Calculated properties

compound, symmetry, system, theory, lowest Γ-point phonon frequency excluding acoustic modes (imaginary reported as negative) [cm-1]
orthorhombic CsSnH, No. 40, "[010], [100] shear strain component = +2.25%", HSE06, 31.60